{"formula": "C18H20Br2N4O6", "sg": "P-1", "xc": "r2SCAN+rVV10", "nearest neighbours (C–Br) [Å]": 1.89}
{"formula": "MgCo3(P2O7)2", "sg": "P21/c", "xc": "r2SCAN+U", "nearest neighbours (P–O) [Å]": 1.50, "nearest neighbours (Co–O) [Å]": 2.02, "nearest neighbours (Mg–O) [Å]": 2.17}